Calculated properties

1. MnHf4S8 (F-43m), wavelength: 555, thickness: 200: r2SCAN+rVV10 smallest principal plasma frequency ħω_p 2.64 eV, second-highest principal plasma energy divided by the highest 1, R(555 nm) 21 %, localised surface plasmon Q factor (−ε_1/ε_2) for 555 nm light 0.00, CIE 1976 lightness (L*) 53, a* (+ red, − green) -1